DFT results

According to r2SCAN meta-GGA, orthorhombic ScZrZn (Cmcm) has an absorptive part of the interband relative permittivity at 0.5 eV of 80, an absorptive part of the interband relative permittivity at 0.75 eV of 77, an absorptive part of the interband relative permittivity at 1 eV of 53, an absorptive part of the interband relative permittivity at 1.25 eV of 34, an absorptive part of the interband relative permittivity at 1.5 eV of 24 and an absorptive part of the interband relative permittivity at 2 eV of 16.
According to r2SCAN+rVV10, trigonal RhSF (P3m1) has a bulk modulus B$_0$ of 58 GPa.
According to r2SCAN meta-GGA, tetragonal Pd$_{12}$Ga$_3$Sn (P4/mmm) has a V/N of 15.0 Å^3/atom.
At the r2SCAN meta-GGA level, D024 TiPt$_3$ (P6$_3$/mmc) shows a bulk modulus B$_0$ of 259 GPa.
According to r2SCAN meta-GGA, MgZrIr2 (P4/mmm) has a hyperbolic spectral bandwidth Δ(ħω) of 0.00 eV and an interband ε$_2$ averaged over 800–2500 nm of 35.
At the r2SCAN+U level, orthorhombic SrMn$_3$(AsO$_4$)$_3$ (Imma) shows a V/N of 13.4 Å^3/atom.
At the r2SCAN meta-GGA level, monoclinic Ag$_3$ZnGa (C2/m) shows an Ag 4d contribution to N(E$_F$) in states per eV per Ag atom of 0.044, a Zn 3d contribution to N(E$_F$) in states per eV per Zn atom of 0.004, a Ga 4s contribution to N(E$_F$) in states per eV per Ga atom of 0.075 and a Ga 4p contribution to N(E$_F$) in states per eV per Ga atom of 0.46.
At the r2SCAN meta-GGA level, orthorhombic CaLaIrCu (Amm2) shows a number of electrons in occupied 5d states per La atom of 2.3, a lanthanum 5d band centre (filled states only, Fermi level at zero) of -2.46 eV, a number of electrons in occupied 4f states per La atom of 0.2, a lanthanum 4f band centre (filled states only, Fermi level at zero) of -1.82 eV, a number of electrons in occupied 5d states per Ir atom of 8.3 and an iridium 5d band centre (filled states only, Fermi level at zero) of -2.30 eV.
According to r2SCAN meta-GGA, monoclinic Ca$_2$Sb$_2$O$_2$Se$_3$ (C2/m) has a band gap pressure coefficient of -96.8 meV/GPa, a calculated V(dE_g/dV) of 4.07 eV, a calculated volume deformation potential of the minimum direct band gap of 1.27 eV and an incompressibility K of 42.0 GPa.
At the r2SCAN+rVV10 level, rhombohedral La$_8$P$_3$SeS$_4$ (R$\bar{3}$m) shows a V/N of 26.5 Å^3/atom.
According to r2SCAN meta-GGA, monoclinic TaCrSi$_4$ (C2/m) has a (ρλ)_max (worst transport axis) of 29.3 ×10⁻¹⁶ Ω m².
According to r2SCAN+rVV10, C13H14ClN3O3Pt (P-1) has a number of electrons in occupied 2p states per C atom of 2.7, a centroid of the occupied C 2p PDOS (E$_{VBM}$ = 0) of -5.77 eV, a number of electrons in occupied 2p states per O atom of 4.6, a centroid of the occupied O 2p PDOS (E$_{VBM}$ = 0) of -5.16 eV, a number of electrons in occupied 3p states per Cl atom of 5.5 and a centroid of the occupied Cl 3p PDOS (E$_{VBM}$ = 0) of -3.15 eV.
According to r2SCAN meta-GGA, Nb4AlC3 (P63/mmc) has a bulk modulus B$_0$ of 227 GPa.
According to r2SCAN meta-GGA, tetragonal Ni$_4$FeS$_4$ (I$\bar{4}$2m) has a calculated energy gap of 0.00 eV.
According to r2SCAN meta-GGA, tetragonal Ca$_2$ScPd$_4$Sn$_3$ (P$\bar{4}$m2) has an EFG V$_{zz}$ (Ca) of 0.85 ×10²¹ V/m², a (V$_{xx}$ − V$_{yy}$)/V$_{zz}$ at the Ca site of 0.87, a magnitude of the Ca quadrupole coupling constant of 0.836 MHz, a highest ν$_{NQR}$(Ca) of 0.165 MHz, an EFG V$_{zz}$ (Sc) of 2.92 ×10²¹ V/m² and a (V$_{xx}$ − V$_{yy}$)/V$_{zz}$ at the Sc site of 0.00.
At the r2SCAN meta-GGA level, cubic Ca$_6$Ag$_{16}$P (Im$\bar{3}$m) shows a bare conduction-electron plasma energy E$_p$ of 3.11 eV, a first (lowest) plasmon energy of 8.86 eV, a plasmonic figure of merit −ε′/ε″ at 633 nm of 1.3, a percentage of solar radiation absorbed by an opaque slab of 30 %, a daylight transmission at 10 nm thickness of 42 % and an interband ε$_2$ averaged over 800–2500 nm of 42.